Calculated properties

compound, symmetry, theory, bulk modulus B_0 [GPa]
InPd₉Zr₂, P4/mmm, r2SCAN meta-GGA, 175
AgBa₂Sn₄Zn₃, P4̄m2, r2SCAN meta-GGA, 51
Tb2ZrS5, Pnma, r2SCAN meta-GGA, 91
Ge₃S₄Sc₈Se, R3̄m, r2SCAN meta-GGA, 89
BiSc2SbO8, Cmmm, r2SCAN meta-GGA, 179
MoPd₄Pt₄, I4/mmm, r2SCAN meta-GGA, 244
Mg₃Pd₂Sr₂, C2/m, r2SCAN meta-GGA, 42
Ca₃Cl₂O₄Si, P2₁/c, r2SCAN meta-GGA, 45
Al₅Mo, R3̄c, r2SCAN meta-GGA, 132
Ba₂MgPd₃Sb₄, P4̄m2, r2SCAN+rVV10, 72
Co2ZnGa2, P4/mbm, r2SCAN meta-GGA, 145
CaNiY, Cmcm, r2SCAN meta-GGA, 38
MoPt₆Zn, P4/mmm, r2SCAN meta-GGA, 256
NdP₅, P2₁/m, r2SCAN meta-GGA, 65
Al₈MoRh₂, Immm, r2SCAN meta-GGA, 148
Au₂NiY₈, C2/m, r2SCAN meta-GGA, 56
Ag₂YZn, Cmcm, r2SCAN meta-GGA, 77
O₁₀Sn₃Ti₂, Cmm2, r2SCAN meta-GGA, 218
Ga₄La₂MgZn₃, P4̄m2, r2SCAN meta-GGA, 72
C₂InLiN₄, Pbcn, r2SCAN meta-GGA, 72
ScO, R-3m, r2SCAN meta-GGA, 140
PtScZn₂, Fm3̄m, r2SCAN meta-GGA, 141
AlFe₂, P3̄m1, r2SCAN meta-GGA, 155
Pd₃Sr₃Zn, Cmcm, r2SCAN meta-GGA, 51